When SrBiO2(NO3) (space group Cm) is calculated with r2SCAN meta-GGA, the bulk modulus B<sub>0</sub> is 48 GPa.

When cubic strontium osmium oxide (Sr<sub>4</sub>Os<sub>6</sub>O<sub>19</sub>) (space group I23, cubic) is calculated with r2SCAN meta-GGA, the bulk modulus B<sub>0</sub> is 135 GPa.

We ran r2SCAN+rVV10 on trigonal zinc hafnium nitride (ZnHfN<sub>2</sub>) (space group P3m1, trigonal) and found that its bulk modulus B<sub>0</sub> is 205 GPa.

When triclinic gadolinium gold oxide (Gd<sub>3</sub>AuO<sub>6</sub>) (space group P-1, triclinic) is calculated with r2SCAN meta-GGA, the bulk modulus B<sub>0</sub> is 145 GPa.